| Formula | System | Theory | Remark | Result |
|---|---|---|---|---|
| hydroxylated anatase TiO2 (001) facet with 4.7 singly coordinated OH groups per nm² | O atom (bonded to C, and to Ti of the surface) of intact adsorbed EtCOOH, coverage 0.78 × 10¹⁴ cm⁻² | r2SCAN on r2SCAN+rVV10 geometries | the real surface's full reconstruction is left out | Bader charge of O (ground state) -1.24 e; Bader charge of O (with the core hole, counting its charge) -0.73 e; adsorbate's gain of Bader electrons with the core hole (which overstates the charge transfer) 0.20 |
| β-gallium(III) oxide | substitutional hafnium on the gallium site paired with substitutional magnesium on the gallium site (Hf_Ga–Mg_Ga), charge state 0, at the Ga site coordinated by 6 O at 1.94–2.07 Å | r²SCAN | - | Bader charge of O (one atom 1.3 Å from the defect's centre) -1.33 e; Bader charge of O (one atom 1.5 Å from the defect's centre) -1.36 e; Bader charge of O (one atom 2.4 Å from the defect's centre) -1.34 e; Bader charge of O (one atom 2.5 Å from the defect's centre) -1.35 e; Bader charge of O (mean over 2 atoms 2.6 Å from the defect's centre) -1.33 e; Bader charge of Ga (one atom 2.8 Å from the defect's centre) 2.00 e |
| hydroxylated (001) surface of monoclinic HfO2 with 7.6 bridging OH groups per nm² | O atom (bonded to C, and to Hf of the surface) of intact adsorbed acetic acid, coverage 0.95 × 10¹⁴ cm⁻² | r2SCAN on r2SCAN+rVV10 geometries | at best metastable, as a reacted form is lower | Bader charge of O (ground state) -1.25 e; Bader charge of O (with the core hole, counting its charge) -0.73 e; adsorbate's gain of Bader electrons with the core hole (which overstates the charge transfer) 0.14 |
| α-cristobalite SiO2(101) with 4.9 single silanols per nm² | surface O atom (bonded to Si, and to V of the adsorbate; 0.3 Å below the adsorbate-free surface's top heavy atom) beside the adsorbed product of the step O-VO(OiPr)2* → O-VHO(OiPr)* + Me2C=O (earlier: VO(OiPr)3 binds at O-H and loses OiPr as iPrOH), coverage 0.61 per nm² | r2SCAN on r2SCAN+rVV10 geometries | the product may have lower forms | Bader charge of O (ground state) -1.36 e; Bader charge of O (with the core hole, counting its charge) -0.81 e |